Calculated properties

formula; symmetry; case; method; remark; result
BaCu2Ge2La; P4mm; -; GGA-PBEsol; -; bulk modulus 43 GPa
Mg2S3SeZn2; P3m1; +2% [11-20] uniaxial strain, lateral dimensions fixed; r²SCAN; -; static permittivity 8.0
Al3Cu2La; P6/mmm; -; r²SCAN; -; energy of formation -0.49 eV per atom
AgAu2InSr2; P1; -; LDA; doubtful: it includes the strain energy of another functional's geometry; energy of mixing from SrAuAg and SrAuIn in the C2/m structure 13.69 meV/atom
AcF6Ga; R-3m; P = 16 GPa; r²SCAN; without LO-TO splitting; top optical phonon 666 cm⁻¹
AlB2InP4; Pm; -; vdW-DF2; -; energy of formation -0.11 eV per atom
CaPbS2; R-3m; -; r²SCAN; -; theoretical smallest direct gap 2.159 eV
B2Al2N3As; Cmm2; -; MACE-MPA-0 (machine-learned potential); -; energy of formation -0.35 eV per atom
Ta4CuAu2; Cmmm; -; WC; -; density of states within about 0.2 eV of the Fermi level 0.771 states/eV per atom
TaAu3; P4/mmm; -; GGA-PBEsol; -; elastic Debye temperature 211.6 K
Mo2V5; I4/mmm; -; r²SCAN; -; "density 7.643 g/cm³; mean distance to the nearest neighbour 2.614 Å; lattice constant a 3.035 Å; lattice constant c 21.07 Å; mean distance from the V site to its first shell of neighbours 2.710 Å"
CsRbNa2S2; P4mm; -; GGA-PBEsol; -; mean electron mass 0.27 electron masses
lutetium niobate; Cmc2_1; -; r²SCAN; -; "lowest optical phonon at the zone centre (negative if imaginary) 70.74 cm⁻¹; mean electronic relative permittivity 4.712; long-wavelength refractive index (mean over directions) 2.171"
Cd3S2Te4Zn3; P3m1; +1.12% shear deformation between [1-100] and [0001]; GGA-PBEsol; -; "energy relative to the unstrained cell 0.147 meV/atom; shear stress 0.157 GPa"
K5AuBr4; C2/m; -; r²SCAN; -; "mean electronic relative permittivity 2.688; long-wavelength refractive index (mean over directions) 1.640"
Ir2Mg4Sc3Y; Amm2; biaxially strained by -2.25% in the (010) plane, cell otherwise fixed; HSE; -; theoretical band gap 0.00 eV
C2HgN2; I-42d; P = 2 GPa; rVV10; -; lowest optical phonon at the zone centre (negative if imaginary) 39.09 cm⁻¹
Al6CuRh; Fm-3m; -; HSE; doubtful; density of states within about 0.2 eV of the Fermi level 0.397 states/eV per atom
Al4AsPSb2; P3m1; -; HSEsol; -; theoretical band gap 0.99 eV
Rb2AcYTeS3; Pm; -; r²SCAN; -; "hole mass (harmonic mean over directions) 0.585 m_e; highest zone-centre vibration of the computed cell 243.8 cm⁻¹; energy of mixing from Rb2AcYTe4 and Rb2AcYS4 in the P2/m structure 17.86 meV/atom"
bismuth indate; R-3; -; DD-r²SCANH; -; theoretical band gap 3.31 eV
Ca2CdSnN; P4/mmm; -; r²SCAN+D3(BJ); -; energy of formation -0.63 eV per atom
Al2AsP; P-4m2; P = 8 GPa; GGA-PBEsol; doubtful; "mean electronic relative permittivity 8.755; long-wavelength refractive index (mean over directions) 2.959"
K3Lu3Se2S4; C2/m; -; HSE; -; theoretical band gap 3.25 eV
AlGa2Pt9; P-3m1; -; PET-OMat-S (machine-learned potential); -; "shear modulus (Hill average) 72.61 GPa; Young's modulus (Hill average) 195.3 GPa; highest zone-centre vibration of the computed cell 223.9 cm⁻¹; energy of mixing from Pt3Al and Pt3Ga in the Pm-3m structure -0.966 meV/atom; Poisson's ratio (Hill average) 0.345; longitudinal speed of sound in a polycrystal 4.185 km/s"
Al7As3NP3; R3m; -; GGA-PBEsol; doubtful: the gap is so narrow that the bands may be inverted; mean electron mass 0.16 electron masses
half-Heusler MgPtSb; F-43m; (110) biaxial strain, ε = +1%; WC; -; lowest optical phonon at the zone centre (negative if imaginary) 135.8 cm⁻¹
ScSbO4; P2/c; -; r²SCAN; -; energy of formation -2.56 eV per atom
NaO2Sm; I4_1/amd; -; GGA-PBEsol; -; "density of states within about 0.2 eV of the Fermi level 2.155 states/eV per atom; spin polarisation near the Fermi level 100 %; largest spin moment on one atom 5.025 μB"
orthorhombic yttrium indium oxide; -; (001) biaxial strain, ε = -1.5%; CHGNet 0.3.0+D3(BJ) (machine-learned potential); -; "energy relative to the unstrained cell 3.472 meV/atom; mean in-plane stress, positive in tension -2.953 GPa"
AuCs2H6Sc; Cm; -; GGA-PBEsol; -; theoretical band gap 2.09 eV
CoPd3; P4/mmm; +2% biaxial strain in the (001) plane; GGA-PBEsol; -; volume 13.8 Å³ per atom